First-principles data

ωB97X-D3(BJ) gives the gas-phase oxidative-addition pathway from Pt(CH3)2(CO) + HI to PtH(CH3)2I(CO) (remark: a species has a lower, rearranged form) a distance in the product between the formerly bonded I and H atoms of 3.94 angstrom, a Mayer bond order of the broken I-H bond in the product of 0.07, a d(Pt–I) of the new bond in the product of 2.62 angstrom, a Pt-I Mayer BO (bond formed, product) of 0.74, a d(Pt–H) of the new bond in the product of 1.53 angstrom and a Pt-H Mayer BO (bond formed, product) of 0.82.